{"formula": "otherwise H-covered diamond(110)", "case": "reaction NH2* → NH* + H* (decomposition of an adsorbed fragment; the group's H moves to a surface C atom that is bonded to its site) at two bonded surface atoms (C-NH2 and bare C), 1.07 nm² cell", "xc": "r2SCAN+rVV10", "remark": "charges from the smooth valence density", "Bader charge of the reacting C atom at the transition state [e]": -0.10, "Bader charge of the reacting N atom at the transition state [e]": -0.88, "Bader charge of the reacting H atom at the transition state [e]": 0.18}